Computed values

CH4 adsorbed on the Al/Cu-terminated (001) surface of η2-CuAl, indexed with b < c < a
functional: rev-vdW-DF2
C-H bond length within the adsorbate: 1.10 Å